{"compound": "monoclinic S", "space_group": "P21/c, #14", "system": "at 8 GPa", "method": "rev-vdW-DF2", "remark": "doubtful", "orientationally averaged effective hole mass (harmonic average) [m_0]": 1.135}
{"compound": "triclinic BiSe2", "space_group": "P-1, #2", "system": "at 1 GPa", "method": "rVV10", "remark": "doubtful: the gap is so narrow that the bands may be inverted", "orientationally averaged effective hole mass (harmonic average) [m_0]": 0.253}
{"compound": "cubic IrSbTe", "space_group": "P213, #198", "system": "-1% biaxial strain in the (111) plane", "method": "DFT (r2SCAN)", "orientationally averaged effective hole mass (harmonic average) [m_0]": 0.280, "strain-induced change in total energy [meV atom⁻¹]": 3.789, "average in-plane normal stress (+ tensile, − compressive) [GPa]": -2.748}
{"compound": "SrLa2TiO6", "space_group": "R-3", "method": "LAK", "orientationally averaged effective hole mass (harmonic average) [m_0]": 1.641}
{"compound": "trigonal CdHgZn4Te6", "space_group": "P3m1, #156", "method": "HLE16", "orientationally averaged effective hole mass (harmonic average) [m_0]": 0.389}
{"compound": "trigonal Mg2CdZnS4", "space_group": "P3m1, #156", "system": "+1.2% biaxial strain in the (0001) plane", "method": "DFT-PBEsol", "orientationally averaged effective hole mass (harmonic average) [m_0]": 0.627, "strain-induced change in total energy [meV atom⁻¹]": 1.894, "average in-plane normal stress (+ tensile, − compressive) [GPa]": 1.236}
{"compound": "rhombohedral HgPb4SSe4", "space_group": "R3m, #160", "method": "DFT (LDA)", "orientationally averaged effective hole mass (harmonic average) [m_0]": 0.562}
{"compound": "triclinic C32H30O8S2", "space_group": "P-1, #2", "system": "at 2 GPa", "method": "r2SCAN+D3(BJ)", "remark": "doubtful", "orientationally averaged effective hole mass (harmonic average) [m_0]": 6.245}